## Mg1 O8 P2 Si1 in Amm2
WC results
theoretical largest energy gap near the Fermi level: 3.598 eV
theoretical energy separation between the highest filled and lowest empty states: 3.598 eV

## rock salt ScC(0 0 1) slab in Fm-3m, 13.9 Å thick
rVV10 results
vacuum work function: 4.55 eV

## Ga1 In1 S1 Se1 in R3m, isolated sheet, layer count 1
PBE0@PBE results
ionization potential (IP): 6.78 eV

## Ge1 Sb2 Se1 Te3 in R3m, P_Se center, 1 in every 4, with -1.5% equibiaxial strain parallel to (0001) in the ordered crystal's frame
MACE-MPA-0 (machine-learned potential) results
remark: doubtful: it includes the strain energy of another functional's geometry
substitution energy: 0.95 eV

## C5 Hf2 Ti6 in R-3m
r2SCAN results
E_form: -0.89 eV/atom

## Co1 Fe1 Ni1 in Imm2, neutral V_Fe center, 27-atom host supercell, chemical potentials taken from the elemental phases
LDA results
formation energy: 1.98 eV

## Pb6 S3 Se1 Te2(1 1 0) slab in P2/m, 7.6 Å thick
PBE results
ionization potential (IP): 4.89 eV

## Al3 As8 Ga5 in P3m1, neutral V_Ga center (site 3 of 5), periodic cell with 48 atoms
PBE+D3 results
remark: doubtful: the moment doesn't fit the electron count, so bands are partly filled on this k-mesh
total spin magnetic moment of the cell: 0.599 μB
largest atomic spin magnetic moment: 0.132 μB

## zinc blende GeC in F-43m, P_C center, with 25% phosphorus
HSEsol results
theoretical energy separation between the highest filled and lowest empty states: 0.000 eV

## Sb, (11-20) film, about 9 Å thick
PBE results
a: 4.589 Å
cell parameter along the b axis: 7.581 Å
average nearest-neighbor distance: 2.899 Å
vertical height h between the lowest and highest atoms: 6.349 Å

## Ge1 Si4 Sn1(0 1 0) slab in Cm, 4.0 Å layer with hydrogen surface passivation
PBEsol results
slab thickness between the outermost non-H nuclei: 2.356 Å
minimum pair distance r_min (H atoms omitted): 2.340 Å

## Cu1 O1(1 0 1) slab in P42/mmc, 10.1 Å thick
PBEsol results
vacuum work function: 5.47 eV
lab value: Cu1 O1 (C2/c): work function 5.34 eV (photoelectric threshold of semiconductor, surface possibly not fully clean)

## bcc Fe in Im-3m, Mn_Fe center, 1-in-32 replacement
r2SCAN results
remark: doubtful: it includes the strain energy of another functional's geometry
substitution energy: 0.73 eV

## marcasite-type FeSe2 in Pnnm
r²SCAN+rVV10 results
remark: doubtful
theoretical band-gap energy: 0.76 eV
lab value: band gap 0.9 eV

## Ge1 Mg4 O4 Se4 Sn1 in Cm
PBEsol results
E_form: -1.45 eV/atom

## Cd3 Se1 Te2(11-20) slab in P3m1, 8.9 Å thick
GLLB-SC results
theoretical band-gap energy: 2.54 eV